Simulation summary

With r2SCAN+rVV10, we obtain for the band of the O-H stretch of hydrogen-bonded OH bonded to Si (2 modes per cell) at the reacting site before the step Hf-O-H* + SiCl4 → Hf-O-SiCl3* + HCl (earlier: HfCl4 binds at O-H and loses Cl as HCl, then H2O replaces the grafted group's Cl with OH, releasing HCl (three times)) on α-cristobalite SiO2(101) slab bearing 4.9 single silanols (≡Si-OH) per square nanometer of surface (1.6 nm² cell) (remark: not checked against measurements) an infrared intensity per cell for polarization perpendicular to the surface of 440 km/mol.
With DFT-PBEsol, we obtain for the band of the Si-H stretch of SiH2 bonded to C and Ge (2 modes per cell) at the reacting site after the step SiH3CH3(g) → SiH2CH3* + H* (at the two atoms of one dimer (bare Si and bare Ge)) on clean Si(001)-2×1 (2.4 nm² cell) (remark: not checked against measurements; the product may have lower forms) an infrared intensity per cell for polarization perpendicular to the surface of 19 km/mol.